Computed values

crystal, space group, system, theory, remark, γ_surf [J/m²], expt.
Fe2O3, Pbcn, (100) surface, r²SCAN, -, 0.97, "Fe2O3 (haematite, R-3c): mean surface energy = 1.357 J/m² (surface free energy in vacuo)"
hexagonal Al1 C1 Mn2(10-10) surface, P6_3/mmc, -, r²SCAN, -, 1.71, -
trigonal Al3 Lu1 Te6(2-1-11) surface, P-31c, -, r²SCAN+rVV10, -, 0.40, -
C15 HfW2, Fd-3m, (111) surface, r²SCAN, -, 3.46, -
trigonal Ag2 Hg7 Nb2 Pb5 S4(0001) surface, P-3m1, -, r²SCAN, -, 0.33, -
Na3Ti8N12, P-3m1, (20-21) surface, r²SCAN, -, 1.14, -
Y6C5, C2/m, (001) surface, r²SCAN+rVV10, -, 0.75, -
hexagonal Cu1 N1 Zr2(10-11) surface, P6_3/mmc, -, r²SCAN, -, 1.41, -
orthorhombic Cd2 Mg1 Se3(010) surface, Imm2, -, r²SCAN+rVV10, -, 0.49, -
monoclinic Au3 Te4 Tl4(11-1) surface, C2/m, -, r²SCAN+rVV10, -, 0.36, -
monoclinic As4 Cd1 Zn1(100) surface, P2_1/c, -, r²SCAN, -, 0.36, -
Al2SbO5F, Pnma, (310) surface, r²SCAN, -, 1.34, -
cubic Ag1 Cu3 Lu4(321) surface, Im-3m, -, r²SCAN, -, 1.36, -
cubic Cu4 Th1 Zn1(100) surface, F-43m, -, r²SCAN, -, 1.65, -
NaGdPd14S16, C2, (010) surface, r²SCAN, perhaps lowered by a distortion, 0.94, -
monoclinic magnesium metavanadate(001) surface, C2/m, -, r²SCAN, -, 0.51, -
monoclinic Al2 Fe1 Os1 Ta2(11-1) surface, P2_1/m, -, r²SCAN, -, 2.64, -
trigonal Cs1 O2 Sc4 Sn1 Te2(01-11) surface, P-3m1, -, r²SCAN, -, 0.13, -
monoclinic tantalum diarsenide(20-1) surface, C2/m, -, r²SCAN, -, 1.18, -
triclinic Nb5 O16 Ru3(10-2) surface, P1, -, r²SCAN, -, 1.38, -
Zr5W3Re4Si6, Amm2, (120) surface, r²SCAN, -, 2.59, -
A15 triniobium germanide(100) surface, -, -, r²SCAN+rVV10, -, 2.43, -
cubic B2 N4 Sr3(321) surface, Pm-3m, -, r²SCAN, may be polar, 1.17, -
monoclinic Hf1 N3 Ti2(10-1) surface, C2/m, -, r²SCAN, -, 1.53, -
trigonal I6 Mg2 Sn1(10-12) surface, P-31m, -, r²SCAN+rVV10, -, 0.20, -
H-type lanthanum pyrosilicate(100) surface, -, -, r²SCAN, perhaps lowered by a distortion, 0.84, -
monoclinic Ag1 Mo2 O12 P3(10-1) surface, C2/c, -, r²SCAN+rVV10, -, 1.06, -
rhombohedral N1 O1 Ti3(10-14) surface, R3c, -, r²SCAN+rVV10, -, 2.46, -
zinc blende gallium(III) antimonide(331) surface, -, -, r²SCAN+rVV10, may be polar, 0.85, -
Hf6N, Pmma, (101) surface, r²SCAN, -, 2.09, -
orthorhombic Pd4 Sb3 Sn1(101) surface, Imm2, -, r²SCAN, -, 0.84, -
rhombohedral Al4 Cu9 Sr1(10-17) surface, R3c, -, r²SCAN, -, 1.51, -